First-principles data

indium(III) arsenide in F-43m, stretched equally in all directions within (100), thickness unconstrained
functional: RPBE
mean in-plane Cauchy stress at a biaxial strain of 12%: 5.40 GPa
mean in-plane Cauchy stress at a biaxial strain of 14%: 5.95 GPa
mean in-plane Cauchy stress at a biaxial strain of 16%: 6.45 GPa
mean in-plane Cauchy stress at a biaxial strain of 18%: 6.90 GPa
mean in-plane Cauchy stress at a biaxial strain of 20%: 7.16 GPa
mean in-plane Cauchy stress at a biaxial strain of 21%: 7.08 GPa